- vanadium trifluoride [Pnma, No. 62], (001) surface plane, 7.8 Å thin film: HSE06 total magnetic moment per atom 0.5 μ_B/atom
- BaYMnS4 [P2_1/m, No. 11], Cs on the Ba site, 1-in-4 replacement: TM DOS within ~0.4 eV of EF 0.281 states/eV per atom, spin polarization near the Fermi level 99.07 %, total magnetization of the cell 15 μ_B, highest spin magnetic moment among all atomic sites 3.272 μ_B
- ordered GaSe0.75S0.25 [Pmc2_1, No. 26]: rVV10 ΔHf -0.6 eV per atom
- strontium metatantalate [P4/mmm, No. 123], neutral Sr self-interstitial, 36-atom host supercell, chemical potentials taken from the elemental phases: TPSS (remark: doubtful: it includes the strain energy of another functional's geometry) formation energy -2.5 eV